Computed values

## RuNiGe2 (P21), (100) surface, 4.7 Å film
PBE results
WF: 4.58 eV

## magnesia (R-3m, No. 166), P_O center, under -2.4% of biaxial strain in the (111) plane, 1 in 16
HSE06 results
calculated maximum bandgap in the neighbourhood of the Fermi energy: 3.785 eV
calculated gap between the highest occupied and lowest unoccupied levels: 0.000 eV
total magnetic moment per cell: 1 μB
max. atomic spin moment m_s: 0.340 μB
measured: undoped MgO (rock-salt, Fm-3m): band gap 7.8 eV (approximate)

## CuAg2NaI4 (P-42m, No. 111)
PET-MAD-S 1.6 (machine-learned potential) results
G_H: 4.41 GPa
Hill Young's modulus E_H: 12.50 GPa
largest normal-mode wavenumber at the simulation cell's Brillouin-zone center: 171.5 cm-1

## BiPdHf (I4mm, No. 107), Hf_Bi⁰ center, 27-atom cell
r2SCAN results
density of states within about 0.4 eV of the Fermi energy: 0.555 states/eV per atom

## hcp Ni (P63/mmc)
WC results
net magnetic moment μ: 0.62 μB/atom
measured: Ni (Fm-3m): saturation moment per atom 0.6 μB (bulk)

## GeBiSbTe4 (R3m, No. 160)
r2SCAN+rVV10 results
CBM effective mass: 0.11 m_0

## ordered Ge0.25Si0.75O2 (C2, No. 5), F_i⁰ center, 24-atom cell
PBEsol+U results
total magnetic moment per cell: 1 μB
max. atomic spin moment m_s: 0.334 μB

## ordered Zr0.5Ti0.5Si(010) surface (P2_1/m, No. 11), 3.7 Å film
PET-OMAD-S (machine-learned potential) results
γ_surf: 2.04 J/m²

## SnPbSSe(11-20) surface (R3m, No. 160), 4.2 Å film
PBE0@PBE results
electron affinity (EA): 2.88 eV

## ordered Hf0.5Zr0.5C (P4/mmm, No. 123)
WC results
density of states within about 0.4 eV of the Fermi energy: 0.150 states/eV per atom

## Sn3Si2CGe4 (Imm2, No. 44)
PBEsol results
average volume per atom: 22.3 Å^3/atom

## CuAl2(001) surface (P2/m, No. 10), 13.1 Å film
EAM (force field) results
γ_surf: 1.26 J/m²

## WNbHf2O8 (P1, No. 1)
LDA results
remark: doubtful: it includes the strain energy of another functional's geometry
formation energy from the elements: -3.15 eV per atom

## t-zirconium dioxide, P_O center, 1 in 16
LDA results
total magnetic moment per cell: 1 μB
max. atomic spin moment m_s: 0.528 μB

## MoWS3Te (P-6m2, No. 187)
PBE+D3(BJ) results
cell parameter a: 3.226 Å
unit cell dimension c: 25.08 Å

## vacancy-ordered double perovskite potassium hexabromoplatinate(111) surface, 11.5 Å film
PBE results
ionisation energy: 6.24 eV